| crystal | system | functional | remark | Co 3d share of the orbital emptied by vertical ionization [%] | root-mean-square radius of the orbital emptied by vertical ionization [Å] |
|---|---|---|---|---|---|
| gaseous CoH(cod) | name: (1,5-cyclooctadiene)hydridocobalt | ωB97M-V//ωB97X-D3(BJ) | a ground state's spin is unsure | 92 | 0.9 |